compound; case; functional; remark; result
low-cristobalite SiO2(101) (single-silanol coverage: 4.9 nm⁻²); band of the O-H stretch of hydrogen-bonded OH bonded to La and Si (one mode per cell) at the reacting site after the step La-O-H* + HfCl4 → La-O-HfCl3* + HCl (earlier: LaCp3 binds at O-H and loses Cp as CpH, then H2O replaces the grafted group's Cp with OH, releasing CpH (twice)), in-plane cell area of 1.6 nm²; rev-vdW-DF2; "such values missed their lab check in r2SCAN+rVV10; the product may have lower forms"; harm. freq. 2980 1/cm
hydroxylated m-HfO2(-111) with terminal and bridging OH coverages of 2.3 and 2.3 nm⁻²; "surface Hf atom (bonded to 7 O, and to N of the adsorbate; 1.8 Å below the adsorbate-free surface's top heavy atom) beside intact adsorbed NH, adsorbed at a surface density of 0.76 × 10¹⁴ per cm²"; r2SCAN ΔSCF on r2SCAN+rVV10 geometries; "its lab check passed, but had no case like this; less sure for a transition metal in a compound"; "Hf 4f7/2 CLS relative to the substrate component 0.11 eV; Hf 4f7/2 XPS shift due to initial-state effects, measured from the substrate's own peak 0.01 eV; Hf 4f7/2 final-state shift vs. the substrate line 0.10 eV"